First-principles data

a short-circuited metal-insulator-metal stack (metal: Mo(110), insulator: wurtzite Al0.67Sc0.33N(0001)) (8 cation planes thick, ordered alloy with zigzag chains of the rarer cation, bcc Mo strained to fit the film, abrupt single-domain model, with W in place of the metal of the electrode's first plane at its top interface, polarized away from the top interface, at the interface that the polarization points toward) was studied in r2SCAN+rVV10 (remark: not checked against measurements), where its areal density of Sc(film)–Mo(electrode) contacts equals 16.9 per nm², its d_min(Sc_film–Mo_electrode) equals 2.79 Å and its ⟨d⟩ of Sc(film)–Mo(electrode) contacts equals 3.47 Å.